Computed values

Compound  Case  Functional  Remark  Result
(110) surface of silicon with every outermost atom terminated by a single hydrogen atom  etch step H2O2(g) → H2O (near the surface, with no covalent bond to it) + O (on the site's own Si and its neighbour Si), with the surface's Si-Si (the named bond) parted (the first reaction of H2O2 near the Si-Si chain bond of (*Si)(*SiH)2Si(OH)), 1.25 nm² cell  HSE06-D3(BJ)//r2SCAN+rVV10 with a ωB97M-V cluster correction  not checked against measurements  adsorption energy before reaction (negative if bound) -0.35 eV; reaction energy (from the separated reactants to the product) -5.27 eV
hydroxylated α-cristobalite SiO₂(101) (single silanols, 4.9 OH/nm²)  reaction O-InMe2* + MeOH → O-InMe(OMe)* + CH4 (co-reactant's ligand exchange; following O-H* + InMe3 → O-InMe2* + CH4; the grafted In is bonded to one O and one OH of the surface), 1.63 nm² cell  HSE06-D3(BJ)//r2SCAN+rVV10  not checked against measurements  adsorption energy before reaction (negative if bound) -0.89 eV; reaction energy (from the separated reactants to the separated products) -0.90 eV; reaction energy (from the separated reactants to the adsorbed products, before desorption) -1.03 eV; desorption energy of the gaseous product 0.13 eV
H-passivated Ge(110)  reaction Si2H6(g) + H* → Si2H5* + H2(g) (exchange with a surface group; the molecule's Si atom gives one of its own H atoms to the leaving group, and takes the surface's) at a surface Ge atom, 1.36 nm² cell  rev-vdW-DF2//r2SCAN+rVV10  not checked against measurements  adsorption energy before reaction (negative if bound) -0.23 eV; reaction energy (from the separated reactants to the separated products) -0.41 eV; reaction energy (from the separated reactants to the adsorbed products, before desorption) -0.44 eV; desorption energy of the gaseous product 0.03 eV
bare α-MoO3(010)  ligand transfer O* + SOF2 → O-SOF* + F*, which hands F to a top Mo atom (originally bonded to 6 O), 1.29 nm² cell  RPBE//r2SCAN+rVV10  not checked against measurements; the slab may be too thin  adsorption energy before reaction (negative if bound) 0.30 eV; reaction energy (from the separated reactants to the product) 1.32 eV
hydroxyl-covered monoclinic ZrO₂(001) bearing 7.5 μ-OH per nm²  etch step *Zr + *OH + HI(g) → *Zr-I + H2O(g) (HI turning OH into H2O), 1.07 nm² cell  RPBE//r2SCAN+rVV10  not checked against measurements  adsorption energy before reaction (negative if bound) 0.14 eV; reaction energy (from the separated reactants to the separated products) -0.02 eV; reaction energy (from the separated reactants to the adsorbed products, before desorption) -0.32 eV; desorption energy of the gaseous product 0.30 eV
β-Si3N4(0001) with 6.0 NH2 and 6.0 NH per nm²  etch step (*N)2(*NH)Si(OCH3) + HCl(g) → (*N)2(*NH)SiCl + CH3OH(g) (HCl replacing OCH3), 1.50 nm² cell  RPBE//r2SCAN+rVV10  not checked against measurements; a proton is already shared or passed in the adsorbed state  adsorption energy before reaction (negative if bound) -0.57 eV
4H-SiC(0001̄) surface with each topmost C atom terminated by one H atom  etch step (*Si)3CH + H2O(g) → (*Si)2CH2 + *Si(OH) (H2O breaking the C-Si back bond), 0.98 nm² cell  r2SCAN+rVV10  not checked against measurements; on the hexagonally stacked one of this polytype's two terraces  adsorption energy before reaction (negative if bound) -0.16 eV
bare GaAs (001) slab with a c(4×4)β surface reconstruction  reaction Te(C2H5)2(g) → TeC2H5* + C2H5* (dissociative adsorption) at the two atoms of one dimer (bare As and bare As), the dimer is the middle one of its block, 1.28 nm² cell  rev-vdW-DF2//r2SCAN+rVV10  not checked against measurements  adsorption energy before reaction (negative if bound) -0.64 eV; reaction energy (from the separated reactants to the product) -0.17 eV